Q: What does r2SCAN0 give for Cd₂Hg₂SSeTe₂ (space group #38)?
A: The average volume per atom is 30.7 Å3/atom.

Q: What does r2SCAN give for Sc₃HfZr₂P₆ (space group #12)?
A: The D(E) averaged from about 0.4 eV below to about 0.4 eV above EF is 0.348 states/eV per atom.